First-principles data

rutile SnO2 (P42/mnm, no. 136), ε_biax = +1.6% in the (001) plane, all other strains zero by revTPSS -> hole effective mass mh* harmonically averaged over directions 1.423 m0, E(ε) − E(0) 6.992 meV atom⁻¹, average in-plane stress (tensile positive) 5.803 GPa